Calculated properties

Formula & Space group & Functional & Energy of mixing from BeInAlSe4 and BeInAlS4 in the I-4 structure [meV/atom] \\
\hline
BeInAlSe₃S & P1, #1 & mBEEF & 3.983 \\